Task: estimate the r2SCAN with HSE06's shift result for melt-quenched amorphous Si0.52K0.3P0.18Ox (remark: a learned potential made the glass).
Answer: calculated Tauc band gap 6.61 eV and real part of the refractive index at 633 nm 1.482

Q: What does r2SCAN with HSE06's shift give for melt-quenched amorphous Si0.72Al0.22Zr0.06Ox (remark: a learned potential made the glass)?
A: The calculated Tauc band gap is 6.10 eV and the real part of the refractive index at 633 nm is 1.544.

Q: What does r2SCAN with HSE06's shift give for melt-quenched amorphous hafnium aluminum silicon oxynitride (Hf0.56Al0.24Si0.2O0.752N0.752) (remark: a learned potential made the glass)?
A: The calculated Tauc band gap is 3.75 eV and the real part of the refractive index at 633 nm is 2.212.

Q: What does r2SCAN with HSE06's shift give for melt-quenched amorphous aluminum boron silicon oxynitride (Al0.55B0.26Si0.19O1.478N0.078) (remark: a learned potential made the glass)?
A: The calculated Tauc band gap is 6.22 eV and the real part of the refractive index at 633 nm is 1.609.

Q: What does r2SCAN with HSE06's shift give for melt-quenched amorphous hafnium lanthanum oxynitride (Hf0.62La0.38O1.272N0.359) (remark: a learned potential made the glass)?
A: The calculated Tauc band gap is 3.66 eV and the real part of the refractive index at 633 nm is 2.251.

Task: estimate the r2SCAN with HSE06's shift result for amorphous Ti73Pb27 oxide (remark: a learned potential made the glass).
Answer: calculated Tauc band gap 3.71 eV and real part of the refractive index at 633 nm 2.412

Task: estimate the r2SCAN with HSE06's shift result for melt-quenched amorphous Ti0.61Bi0.39Ox (remark: a learned potential made the glass).
Answer: calculated Tauc band gap 3.65 eV and real part of the refractive index at 633 nm 2.450

Q: What does r2SCAN with HSE06's shift give for melt-quenched amorphous Sn–Ge–Te–S (5 at.% Sn, 12 at.% Ge, 38 at.% Te and 45 at.% S) (remark: a learned potential made the glass; this method failed a lab check: Tauc gap, between like materials)?
A: The calculated Tauc band gap is 1.03 eV.

Q: What does r2SCAN with HSE06's shift give for melt-quenched amorphous Si0.41B0.34Ca0.25Ox (remark: a learned potential made the glass)?
A: The calculated Tauc band gap is 6.85 eV and the real part of the refractive index at 633 nm is 1.567.

Q: What does r2SCAN with HSE06's shift give for melt-quenched amorphous silicon aluminum barium calcium oxynitride (Si0.53Al0.19Ba0.18Ca0.1O1.222N0.268) (remark: a learned potential made the glass)?
A: The calculated Tauc band gap is 5.48 eV and the real part of the refractive index at 633 nm is 1.691.

Task: estimate the r2SCAN with HSE06's shift result for melt-quenched amorphous Ge–Sb–Te–S (35 at.% Ge, 20 at.% Sb, 27 at.% Te and 18 at.% S) (remark: a learned potential made the glass; this method failed a lab check: Tauc gap, between like materials).
Answer: calculated Tauc band gap 0.525 eV

Task: estimate the r2SCAN with HSE06's shift result for melt-quenched amorphous Ge–Sb–Se (24 at.% Ge, 20 at.% Sb and 56 at.% Se) (remark: a learned potential made the glass; this method failed a lab check: Tauc gap, between like materials).
Answer: calculated Tauc band gap 1.17 eV

Q: What does r2SCAN with HSE06's shift give for melt-quenched amorphous Hf0.38Lu0.38Ta0.24Ox (remark: a learned potential made the glass)?
A: The calculated Tauc band gap is 4.98 eV and the real part of the refractive index at 633 nm is 2.059.

Q: What does r2SCAN with HSE06's shift give for melt-quenched amorphous Si0.63B0.37Ox (remark: a learned potential made the glass)?
A: The calculated Tauc band gap is 8.31 eV and the real part of the refractive index at 633 nm is 1.460.

Q: What does r2SCAN with HSE06's shift give for melt-quenched amorphous silicon aluminum oxynitride (Si0.6Al0.4O1.055N0.497) (remark: a learned potential made the glass)?
A: The calculated Tauc band gap is 5.54 eV and the real part of the refractive index at 633 nm is 1.732.

Task: estimate the r2SCAN with HSE06's shift result for amorphous Ge20Si5Se45Te30 (remark: a learned potential made the glass; this method failed a lab check: Tauc gap, between like materials).
Answer: calculated Tauc band gap 1.06 eV